[HSE06 on r2SCAN+rVV10 geometries] the 180° domain wall on (010) in polar orthorhombic (Pca21) HfO2, with the tetragonal pattern kept and the polar layers shifted by half a cell, at -2% biaxial strain across the polar axis (remark: not checked against measurements): wall energy = 397.7 mJ/m², barrier for the whole wall to move one step (with oxygen staying in its cation tetrahedron) = 116.5 mJ/m²
[r2SCAN] the 180° domain wall on (10-10) in wurtzite GaN, the zigzag inversion boundary IDB*, at +2% biaxial strain across the polar axis (remark: not checked against measurements): wall energy = 286.5 mJ/m², barrier for the whole wall to move one step = 475.6 mJ/m², change in polarization across the wall = 252.7 μC/cm²